- Ag$_{3}$Pb$_{2}$Mg$_{2}$F$_{11}$ (P$\bar{1}$, no. 2): r²SCAN magnetic moment 0.00 μB per atom
- Ca3Ni6RuB2 (R-3m): r²SCAN magnetic moment 0.00 μB per atom
- SbAsBr$_{6}$ (R3, no. 146): r2SCAN+D3 magnetic moment 0.00 μB per atom
- TiGe$_{2}$O$_{6}$ (C2, no. 5): r²SCAN magnetic moment 0.00 μB per atom